With RPBE, we obtain for the complex formed by substitutional C and substitutional Ga (C<sub>Ge</sub>–Ga<sub>Ge</sub>) in diamond-cubic germanium in Fd-3m (C_3v configuration in the -1 charge state, lattice constants fixed at measured values) an average C–Ge bond length (3 bonds of the defect C, 64-site supercell, single k-point) of 2.080 angstrom.